| formula | space group | method | band gap pressure coefficient [meV/GPa] | computed slope of E_g versus the natural logarithm of volume [eV] | computed hydrostatic deformation potential of the lowest direct gap (dE/d ln V) [eV] | bulk modulus B [GPa] |
|---|---|---|---|---|---|---|
| C15H17AgN2O2S | P-1 | r2SCAN+rVV10 | -36.1 | 0.42 | 0.41 | 11.7 |